DFT results

Co2 Fe1 Pt1 (P2/m, no. 10) by EAM (force field) → modulus of rigidity (Hill average) 48.62 GPa, aggregate Young's modulus Y (VRH) 134.0 GPa, Poisson's ratio from the Hill-averaged bulk and shear moduli 0.378, longitudinal sound speed in the polycrystalline material 4.379 km s⁻¹, transverse sound velocity v_t of the polycrystalline aggregate 1.940 km s⁻¹, Debye temperature from elastic wave velocities 285.9 K
Ge1 O8 Si3 (P2/m, no. 10), on the lattice of SnSi3O8 by MACE-MPA-0+D3(BJ) (machine-learned potential) → modulus of rigidity (Hill average) 160.3 GPa, aggregate Young's modulus Y (VRH) 375.8 GPa, Poisson's ratio from the Hill-averaged bulk and shear moduli 0.172, longitudinal sound speed in the polycrystalline material 9.597 km s⁻¹, transverse sound velocity v_t of the polycrystalline aggregate 6.041 km s⁻¹, Debye temperature from elastic wave velocities 952.7 K
Al2 Ni2 Ti1 W1 (Imm2, no. 44) by MACE-MPA-0 (machine-learned potential) → modulus of rigidity (Hill average) 99.40 GPa, aggregate Young's modulus Y (VRH) 256.5 GPa
Ca2 O6 Te1 Zr1 (C2/m, no. 12) by SevenNet-l3i5 (machine-learned potential) → modulus of rigidity (Hill average) 61.33 GPa, aggregate Young's modulus Y (VRH) 160.1 GPa, Poisson's ratio from the Hill-averaged bulk and shear moduli 0.305, longitudinal sound speed in the polycrystalline material 6.808 km s⁻¹, transverse sound velocity v_t of the polycrystalline aggregate 3.606 km s⁻¹, Debye temperature from elastic wave velocities 499.0 K
Sc2InAlO6 (R3) by MACE-MPA-0 (machine-learned potential) → modulus of rigidity (Hill average) 83.52 GPa, aggregate Young's modulus Y (VRH) 215.8 GPa, elastic constant C11 310.4 GPa, elastic constant C12 144.1 GPa, elastic constant C13 102.4 GPa, elastic constant C33 256.6 GPa
Al1 Ga2 P2 Sb1 (P3m1, no. 156) by PET-OMAD-S (machine-learned potential) → modulus of rigidity (Hill average) 35.90 GPa, aggregate Young's modulus Y (VRH) 91.56 GPa, elastic constant C11 118.8 GPa, elastic constant C12 45.52 GPa, elastic constant C13 35.41 GPa, elastic constant C33 141.2 GPa
Hg5 S3 Se2 (I4̄m2, no. 119) by PET-OMAD-S (machine-learned potential) → modulus of rigidity (Hill average) 13.58 GPa, aggregate Young's modulus Y (VRH) 37.60 GPa, elastic constant C11 78.75 GPa, elastic constant C12 33.83 GPa, elastic constant C13 49.49 GPa, elastic constant C33 62.33 GPa
O4 Ta1 Ti1 (I4̄m2, no. 119) by MACE-MPA-0 (machine-learned potential) → modulus of rigidity (Hill average) 20.39 GPa, aggregate Young's modulus Y (VRH) 57.99 GPa, elastic constant C11 208.9 GPa, elastic constant C12 204.5 GPa, elastic constant C13 87.14 GPa, elastic constant C33 108.8 GPa
Cd1 Hg1 Te2 (Pmn2₁, no. 31) by DFT-PBE (remark: doubtful) → modulus of rigidity (Hill average) 11.55 GPa, aggregate Young's modulus Y (VRH) 31.15 GPa, Poisson's ratio from the Hill-averaged bulk and shear moduli 0.348, longitudinal sound speed in the polycrystalline material 2.775 km s⁻¹, transverse sound velocity v_t of the polycrystalline aggregate 1.338 km s⁻¹, Debye temperature from elastic wave velocities 134.9 K
C2 Pd1 Rb2 (P3̄m1, no. 164), on the lattice of K2PdC2 by DFT (LDA) → modulus of rigidity (Hill average) 17.82 GPa, aggregate Young's modulus Y (VRH) 48.48 GPa, elastic constant C11 58.17 GPa, elastic constant C12 43.93 GPa, elastic constant C13 21.85 GPa
O4 P1 Ta1 (Cmmm, no. 65) by MACE-MPA-0 (machine-learned potential) → modulus of rigidity (Hill average) 93.21 GPa, aggregate Young's modulus Y (VRH) 227.7 GPa, Poisson's ratio from the Hill-averaged bulk and shear moduli 0.222, longitudinal sound speed in the polycrystalline material 5.927 km s⁻¹, transverse sound velocity v_t of the polycrystalline aggregate 3.545 km s⁻¹, Debye temperature from elastic wave velocities 536.9 K
Al3 As2 P1 (P3m1, no. 156) by GFN1-xTB (tight binding) → modulus of rigidity (Hill average) 31.06 GPa, aggregate Young's modulus Y (VRH) 80.93 GPa, elastic constant C11 117.8 GPa, elastic constant C12 47.94 GPa, elastic constant C13 39.49 GPa, elastic constant C33 126.0 GPa